Simulation summary

B8Cr7Mo8Ni (Cm) | HISS (remark: doubtful: it includes the strain energy of another functional's geometry) | ΔH_mix relative to CrMoB (P4/nbm) and NiMoB (P4/nbm): 6.620 meV/atom
MoCo3Si4 (R3), neutral N interstitial, 32-atom cell | SG4 | average DOS within approximately ±0.4 eV of the Fermi level: 0.703 states/eV per atom
CuGe4La2Pt (C2) | r2SCAN meta-GGA | cell length a: 4.412 Å | cell length b: 17.23 Å | unit-cell edge length c: 4.354 Å
AuCl6Cs2Cu (I4/mmm), Se_{Cl} defect (next to 1 Au), 1/18 substitution | r2SCAN meta-GGA | calculated maximum gap around the Fermi energy: 1.434 eV | calculated highest occupied to lowest unoccupied eigenvalue gap: 0.280 eV
CaZrP2, (11-20) film, about 9 Å thick (on the ordered crystal's own axes), with Mg for the outermost Ca | HSE06 hybrid DFT | calculated bandgap energy: 0.22 eV
GaOSc3 (P63/mmc), (10-10) face, 10.5 Å thick | HSE06 hybrid DFT | calculated bandgap energy: 0.00 eV
Ag6BiMg (P-6m2), Cd_{Ag} defect (site 2 of 2), 1/18 substitution | HSE06 hybrid DFT | average DOS within approximately ±0.4 eV of the Fermi level: 0.292 states/eV per atom
BiGe5La8 (I-4), Sn_{Ge} defect (site 1 of 2), 1/10 substitution | DFT (PBEsol) | energy of substitution: 0.19 eV
AlN4ScSnZn (Pm) | DFT-LDA | volume per atom: 12.6 Å³ per atom
ordered Hf0.5Zr0.5Ir3 (P4/mmm), Ti_{Zr} defect, 1/4 substitution | r2SCAN meta-GGA | energy of substitution: 0.20 eV
B20 NiSi (P213), (001) surface, 6.7 Å film | PET-OMat-S (machine-learned potential) | γ_surf: 0.89 J/m^2
Co2NiCu3 (P3m1), Fe substituting for Cu (site 1 of 6), 16.7% Fe | vdW-DF-cx (remark: doubtful: the cells may be in different spin or electronic states, so their differences needn't come from the stated change) | spin polarisation near the Fermi level: -49.87 % | cell spin magnetic moment: 9.334 μB